Al(C2H5)(hfac) adsorbed on Al/Cu-terminated η2-CuAl(001) (axes b < c < a) (hfac: hexafluoroacetylacetonate) was studied in rev-vdW-DF2, where its maximum Al-O bond length within the adsorbate equals 1.90 Å, its maximum O-C bond length within the adsorbate equals 1.46 Å and its maximum C-F bond length within the adsorbate equals 1.38 Å.